* clean Rh(111) surface, C atom (bonded to O and Co, and to 3 Rh of the surface; one of 2 alike) of intact adsorbed dicobalt hexacarbonyl tert-butylacetylene, adsorbate coverage of 1.01 per nm²: r2SCAN ΔSCF on r2SCAN+rVV10 geometries (remark: its lab check passed, but had no case like this; at best metastable, as a reacted form is lower) core-level C 1s binding energy (from the Fermi level, calibrated to one measured line) 285.39 eV
* the reaction Al(C2H5)3Br* → Al(C2H5)3* + Br* on Al-terminated Al3Ta(110): optB88-vdW//rev-vdW-DF2 (remark: the same calculation in rev-vdW-DF2 missed its lab check; the barrier may be too low, as DFT didn't follow the whole path) activation barrier from the adsorbed reactant 0.39 eV
* monoclinic HfO2 (P21/c), point defect P_{i}, lowest-energy state along the hop path: HSE06 (remark: not checked against measurements) lowest principal value of the elastic dipole (positive if it expands the crystal) (charge -1, Fermi level at the valence band top) 2.6 eV, middle principal value of the elastic dipole (positive if it expands the crystal) (charge -1, Fermi level at the valence band top) 14.4 eV, highest principal value of the elastic dipole (positive if it expands the crystal) (charge -1, Fermi level at the valence band top) 26.0 eV
* wurtzite ZnO (P63mc), N on O's site, charge +1, spin 1, about C1 symmetry, nucleus: O with 4 Zn at 1.96 to 1.98 Å, 3.14 Å from the atom with the most spin: r2SCAN on HSE06 geometries (remark: this charge is never the stable one; in a test radical the isotropic part was over 25% off the all-electron value) isotropic ¹⁷O hyperfine coupling a -3.26 MHz, axial ¹⁷O hyperfine coupling b (A∥ = a + 2b) -3.37 MHz
* amorphous Ga-Zn oxide (Ga:Zn = 1:1), O atom (bonded to 3 Ga and 1 Zn at 1.81 to 2.32 Å), defect-free, quenched sample 1: LAK on r2SCAN geometries (remark: such values missed their lab check; a learned potential made the glass) quadrupole coupling C_Q of ¹⁷O -2.98 MHz
* appearance of O⁺ from gaseous CrOCl4 under electron impact (co-products: CrCl4 + 2 e⁻): B2GP-PLYP-D3(BJ)//ωB97X-D3(BJ) (remark: not checked against measurements) thermochemical threshold energy at 0 K 15.96 eV
* MgPd2 (Pnma), r2SCAN structure, axes b < a < c: r²SCAN ballistic conductance per area (across the (111) plane) 0.399 ×10¹⁵ S/m²
* Ta3N5 (Cmcm), Mg on Ta's site, on the 8f site with 6 N neighbours at a mean 2.09 Å: HSE06 transition level above valence band (+1/0) 1.08 eV, transition level below conduction band (+1/0) 1.19 eV
* single Sc_Si defect 4.5 Å beneath the Si-terminated CoSi2(111) surface: rev-vdW-DF2 (remark: this method missed its lab check on pure metals; the thin clean slab is slightly more stable with its upper planes slid) substitution energy (Sc taken from solid Sc, Si returned to solid Si) 0.29 eV, segregation energy (from the like site 6.1 Å deep, negative if this site is favored) 0.01 eV
* alpha-Al2O3 (R-3c), H_{i}-Ge_{Al}, lowest formation energy configuration for each q: r²SCAN (remark: the supercell may bias an open shell's anisotropy; not checked against measurements) lowest principal value of the elastic dipole (positive if it expands the crystal) (charge -1, Fermi level at the valence band top) 9.2 eV, middle principal value of the elastic dipole (positive if it expands the crystal) (charge -1, Fermi level at the valence band top) 25.6 eV, highest principal value of the elastic dipole (positive if it expands the crystal) (charge -1, Fermi level at the valence band top) 25.6 eV
* single Li atom on unsupported 1H-phase WSe2 monolayer with a pore left by removing one W and its full shell of six Se: r2SCAN+rVV10 (remark: this method missed its lab check; the empty opening is metastable) binding energy (at its deepest site, against the free atom, positive if bound) 3.35 eV, energy relative to the free atom (at the transition state for passing through) -3.23 eV, energy relative to bulk Li (at its deepest site) -1.73 eV, energy relative to bulk Li (at the transition state for passing through) -1.61 eV, energy relative to an adatom on the pristine sheet (at its deepest site) -2.15 eV, energy relative to an adatom on the pristine sheet (at the transition state for passing through) -2.03 eV
* CH3CH2CHC* → CH3CHCHC* + H* on W(110): rev-vdW-DF2 (remark: not checked against measurements) reaction energy (each species adsorbed separately) -0.56 eV
* ZnSe, H_{i}-N_{Se}, charge 0, C3v symmetry, local vibrational mode: the 3rd highest of 4, 2-fold degenerate: r²SCAN isotope shift of the harmonic wavenumber (D in place of the defect's H) -36.1 cm-1, harmonic H/D wavenumber ratio (D in place of the defect's H) 1.075, isotope shift of the harmonic wavenumber (¹⁵N in place of ¹⁴N at the defect's N) -14.2 cm-1
* Pd solute atom at the [1-10]-axis Σ3 symmetric tilt CSL boundary on the (112) plane of bcc Mo, site of lowest segregation energy, one solute atom per 0.73 nm²: r²SCAN shortest Pd-Mo distance from the solute 2.69 Å, Bader charge of the Pd solute -0.89 e, Voronoi volume of the Pd solute 16.1 Å³
* reaction Ru(CH3C(O)CHC(CH2)O)(acac)(CO)2* → Ru(acac)(CO)2* + CH3C(O)CHC(CH2)O* on Ru(10-11), acac: acetylacetonate: rev-vdW-DF2 (remark: close to its periodic image, so may depend on the cell's size) Ru-O distance in the transition state (breaking bond) 2.64 Å, magnitude of the transition state's imaginary frequency (rigid slab) 60 cm-1, net Bader charge on the adsorbate in the transition state -1.92 e, zero-point correction to the forward barrier -0.05 eV
* pristine p(2×2)-reconstructed Ge(100) with buckled dimers, surface Ge atom (bonded to 3 Ge, and to Si of the adsorbate; 0.5 Å below the adsorbate-free surface's top heavy atom) beside reacted SiH2I2 (split into H2ISi (on Ge) and I (on Ge)), adsorbate coverage of 0.78 per nm²: r2SCAN+rVV10 (remark: other products may be lower) shortest bond length Ge-Ge 2.45 Å, longest bond length Ge-Ge 2.52 Å, bond length Ge-Si (to the adsorbate) 2.38 Å
* an adlayer of NO on N/Ti-terminated TiN(100), 1.07 nm² cell: rev-vdW-DF2 work function (0.9 per nm²) 3.95 eV, mean Bader charge per adsorbate (0.9 per nm²) -1.01 e, work function (3.7 per nm²) 5.04 eV, mean Bader charge per adsorbate (3.7 per nm²) -0.48 e, work function (7.5 per nm²) 5.49 eV, mean Bader charge per adsorbate (7.5 per nm²) -0.40 e
* F-43m phase of SiGe with Pb-for-Si substitution at 6.25% of the Si positions (doping level 1.5×10²¹ cm⁻³), ordered alloy, periodically repeated neutral dopants, lattice constants fixed at the undoped r2SCAN values, no SOC: TASK on r2SCAN geometries (remark: not checked against measurements) band velocity relative to the undoped band's (corrected for the array's band folding, conduction band, at the level that one electron per dopant would reach) 1.01, spectral weight kept by the unfolded band (conduction band, at the level that one electron per dopant would reach) 92 %, share of the band on Pb (conduction band, at the level that one electron per dopant would reach) 5.0 %, share of the band on the replaced atom before doping (conduction band, at the level that one electron per dopant would reach) 3.0 %
* H2O adsorbed on Al-terminated θ-CuAl2(001): r2SCAN+rVV10//rev-vdW-DF2 (remark: the same calculation in rev-vdW-DF2 missed its lab check) adsorption energy (negative if bound) -0.69 eV
* cubic Sc2O3, point defect Na_{i}: HSE06 (remark: a lower state may be missing; the carriers may be the host's own; this method missed its lab check on levels) zero phonon line (hole capture at charge 0) 5.11 eV, relaxation energy (hole capture at charge 0) 1.11 eV, mean phonon energy (hole capture at charge 0) 61 meV, lower bound on the Huang Rhys factor (hole capture at charge 0) 18.1, classical barrier to nonradiative capture (hole capture at charge 0) 3.62 eV, emission peak if radiative (hole capture at charge 0) 4.00 eV
* Br-modified H-Si(111) (originally one H on each top Si, 0.9 Br/nm² in place of H), recoil ejection of Br from the surface, PKA: outermost Br with 1 Br–Si bond to the surface, E_PKA = 4.775 eV, direction: outward normal, cell: 1.15 nm², temperature: 0 K, one trajectory: r2SCAN molecular dynamics kinetic energy of the Br along the normal (at 16.19 fs) 3.93 eV, kinetic energy of the Br along the normal (at 33.79 fs) 2.81 eV, kinetic energy of the Br along the normal (at 55.79 fs) 1.79 eV, kinetic energy of the Br along the normal (at 82.19 fs) 1.05 eV, kinetic energy of the Br along the normal (at 115.19 fs) 0.75 eV
* amorphous InGaZnO4, Zn atom (bonded to 4 O; to 5 O without the defect; 2.49 Å from the defect) at an O vacancy holding one H (charge +1; as H on metal; the missing O was bonded to 2 In and 2 Zn; nearest metals Zn at 1.9 Å, In at 2.0 Å, In at 2.4 Å, Zn at 2.5 Å and Zn at 3.8 Å): LAK on r2SCAN geometries (remark: such values missed their lab check; a learned potential made the glass) quadrupole coupling C_Q of ⁶⁷Zn -33.3 MHz
* (101)-oriented α-cristobalite SiO2 with a single-silanol surface concentration of 4.9 × 10¹⁴ cm⁻², Cl atom (in Cl3Zr; bonded to Zr; accepting an H bond from O; one of 3 alike) of the adsorbed product of the step O-SiMe3* + ZrCl4 → O-ZrCl3* + SiMe3Cl (earlier: SiMe3(NMe2) binds at O-H and loses NMe2 as HNMe2), adsorbate coverage of 0.61 per nm²: HSE06 ΔSCF on r2SCAN+rVV10 geometries (remark: its lab check passed, but had no case like this; the product may have lower forms) core-level Cl 2p3/2 binding energy (from the vacuum level of the adsorbate-free surface, calibrated to one measured line) 204.78 eV
* a-InGaZnO (In:Ga:Zn = 3:1:2), O atom (neighbours Zn at 1.89 Å (which has 4 O), Zn at 1.99 Å (5 O), In at 2.15 Å (5 O), In at 2.39 Å (4 O); 3.57 Å from the defect) at an O vacancy (charge 0; the missing O was bonded to 2 In and 1 Ga; nearest metals In at 1.7 Å, In at 1.9 Å, Ga at 2.3 Å, In at 3.3 Å and In at 3.7 Å), broadening of 1 eV, energy axis shifted so the ZnO peak matches experiment: r2SCAN with a full core hole (remark: not checked against measurements; a learned potential made the glass; it may ionize in a larger cell) peak cross-section of the O K-edge absorption (1st of 3 peaks) 1.18 Mb, peak cross-section of the O K-edge absorption (2nd of 3 peaks) 0.56 Mb, peak cross-section of the O K-edge absorption (3rd of 3 peaks) 0.57 Mb